First-principles data

At the HSE06 level, a (001) thin film of Au5Ag6Ga (thickness ≈ 12 Å, indexed as {110} in the underlying tetragonal cell, Li substituted for the outermost Ag) shows a work function of 3.8 eV.